Calculated properties

A N-on-Si antisite defect in β-silicon nitride (-2 charge state, S = 1/2, symmetry close to C1) was studied in DD-PBE0 on HSE06 geometries, where its N↑ − N↓ summed over all N atoms equals 0.93 electrons and its N↑ − N↓ summed over all Si atoms equals 0.07 electrons.